Calculated properties

HSE06 gives the (11-20) surface of Hf4GePN2 (P-6m2) (6.6 Å film) a density of states within about 0.2 eV of the Fermi level of 0.444 states/eV per atom. HSE06 predicts that the AuBa2(100) surface (No. 140) (15.7 Å thick) has a density of states within about 0.2 eV of the Fermi level of 0.732 states/eV per atom. PBEsol+SOC predicts that FeHfGe (No. 139) has a density of states within about 0.2 eV of the Fermi level of 0.666 states/eV per atom, a largest spin moment on one atom of 1.561 μB and a largest orbital moment on one atom, in size of 0.076 μB. HISS gives NiPt4Co3 (No. 139) (remark: doubtful: the run may have ended in a false, metastable or unconverged electronic or spin state) a density of states within about 0.2 eV of the Fermi level of 0.297 states/eV per atom, a spin polarisation near the Fermi level of -32.83 % and a largest spin moment on one atom of 2.502 μB. LDA predicts that the Pt2MnTa(100) surface (No. 139) (7.7 Å thick) has a density of states within about 0.2 eV of the Fermi level of 0.935 states/eV per atom, a spin polarisation near the Fermi level of -15.60 % and a largest spin moment on one atom of 3.854 μB. HSE06 predicts that the RuCoYGe2(100) surface (No. 119) (4.0 Å thick) has a density of states within about 0.2 eV of the Fermi level of 0.235 states/eV per atom and a spin polarisation near the Fermi level of 4.77 %. PBEsol gives a thin film exposing the (110) face of Ni2PtFe3 (about 7 Å thick, orientation given in the ordered crystal's axes, with manganese in place of the outermost iron) a density of states within about 0.2 eV of the Fermi level of 0.887 states/eV per atom, a spin polarisation near the Fermi level of -38.57 % and a largest spin moment on one atom of 3.805 μB. PBEsol gives the PtFe5(11-20) surface (No. 166) (7.7 Å thick) (remark: not the ground state) a density of states within about 0.2 eV of the Fermi level of 1.013 states/eV per atom, a spin polarisation near the Fermi level of -35.30 % and a largest spin moment on one atom of 2.901 μB. LDA predicts that a free-standing 2D crystal of MnTiS4 (No. 10) (layer count 1) has a density of states within about 0.2 eV of the Fermi level of 0.291 states/eV per atom, a spin polarisation near the Fermi level of -40.57 % and a largest spin moment on one atom of 2.604 μB. PBEsol predicts that the (101) surface of Sr4IrAu (P4/mmm) (16.9 Å film) has a density of states within about 0.2 eV of the Fermi level of 0.409 states/eV per atom. BEEF-vdW predicts that the (10-10) surface of Mg3Ru2PtSn3 (P-62m) (12.9 Å film) (remark: doubtful) has a density of states within about 0.2 eV of the Fermi level of 0.558 states/eV per atom. PBEsol gives the RhNb8(110) surface (No. 139) (20.5 Å thick) a density of states within about 0.2 eV of the Fermi level of 0.890 states/eV per atom. WC gives the α′-InAg3(311) surface (No. 221) (5.0 Å thick) (remark: doubtful) a density of states within about 0.2 eV of the Fermi level of 0.279 states/eV per atom. r²SCAN+D3(BJ)-ATM+SOC predicts that the Sc5GeTe4(100) surface (No. 87) (13.7 Å thick) has a density of states within about 0.2 eV of the Fermi level of 0.674 states/eV per atom. r2SCAN predicts that the Co7V3(100) surface (No. 12) (18.6 Å thick) (remark: doubtful: the cells may be in different spin or electronic states, so their differences needn't come from the stated change) has a density of states within about 0.2 eV of the Fermi level of 0.909 states/eV per atom. PBEsol gives the YCaS2(11-20) surface (No. 194) (3.9 Å thick) a density of states within about 0.2 eV of the Fermi level of 0.626 states/eV per atom. r2SCAN gives the Pt2YBaP2(11-20) surface (No. 164) (6.2 Å thick) a density of states within about 0.2 eV of the Fermi level of 0.767 states/eV per atom. OFR2 gives the SnZn5Ca6(100) surface (No. 71) (7.7 Å thick) a density of states within about 0.2 eV of the Fermi level of 0.744 states/eV per atom. optB88-vdW gives the (11-20) surface of Pt2NiCu5 (R3m) (3.9 Å film) a density of states within about 0.2 eV of the Fermi level of 0.910 states/eV per atom, a spin polarisation near the Fermi level of -35.21 % and a largest spin moment on one atom of 0.773 μB. optB88-vdW gives the RhRu4Ti5(101) surface (No. 123) (12.0 Å thick) a density of states within about 0.2 eV of the Fermi level of 0.720 states/eV per atom. HSE06 gives the RhMo2V3(101) surface (No. 123) (5.7 Å thick) a density of states within about 0.2 eV of the Fermi level of 0.872 states/eV per atom. LDA gives a thin film exposing the (10-10) face of Sn2Ca (~12 Å thick, outermost Sn replaced by Ge) a density of states within about 0.2 eV of the Fermi level of 0.588 states/eV per atom. r2SCAN predicts that the Ta10Ge7(11-20) surface (No. 162) (7.7 Å thick) has a density of states within about 0.2 eV of the Fermi level of 0.482 states/eV per atom. HSE06 predicts that the Ga2Co3(110) surface (No. 123) (5.9 Å thick) (remark: doubtful: the cells may be in different spin or electronic states, so their differences needn't come from the stated change) has a density of states within about 0.2 eV of the Fermi level of 0.192 states/eV per atom, a spin polarisation near the Fermi level of 13.65 % and a largest spin moment on one atom of 2.144 μB. r²SCAN+SOC gives the CuPd2Hf(100) surface (No. 59) (9.1 Å thick) a density of states within about 0.2 eV of the Fermi level of 0.486 states/eV per atom. HSE06 gives a (100) film of VPd2 (about 12 Å thick, with Ni for the outermost Pd) a density of states within about 0.2 eV of the Fermi level of 0.569 states/eV per atom. LDA predicts that CaNi2In2 (C2/m) has a density of states within about 0.2 eV of the Fermi level of 0.639 states/eV per atom. PBEsol gives a (110) film of VPt8 (about 12 Å thick, with Au for the outermost Pt) a density of states within about 0.2 eV of the Fermi level of 0.816 states/eV per atom. LDA predicts that a thin film exposing the (101) face of SnInCu (~11 Å slab cut parallel to {111} of the cubic parent structure, with Bi occupying the outermost In sites) (remark: doubtful) has a density of states within about 0.2 eV of the Fermi level of 0.450 states/eV per atom. r2SCAN predicts that the CrTi3N4(11-20) surface (No. 166) (7.4 Å thick) has a density of states within about 0.2 eV of the Fermi level of 0.318 states/eV per atom, a spin polarisation near the Fermi level of 16.76 % and a largest spin moment on one atom of 3.198 μB. vdW-DF2 gives a thin film exposing the (110) face of AuMgSb (about 11 Å thick, orientation given in the ordered crystal's axes, with tin in place of the outermost magnesium) (remark: doubtful) a density of states within about 0.2 eV of the Fermi level of 0.289 states/eV per atom. r²SCAN+D3(BJ)-ATM+SOC predicts that Mo2V6Nb (No. 12) has a density of states within about 0.2 eV of the Fermi level of 1.224 states/eV per atom.